{"compound": "Fe1 Pt1 Si1", "space_group": "P63/mmc, no. 194", "system": "fixed FeNiSi cell", "method": "rev-vdW-DF2", "computed bandgap [eV]": 0.00}
{"compound": "CdHgZn2Te4", "space_group": "Pm", "system": "Pm order with 46% unlike pairs", "method": "GGA-PBEsol", "volume per atom [Å^3/atom]": 31.0}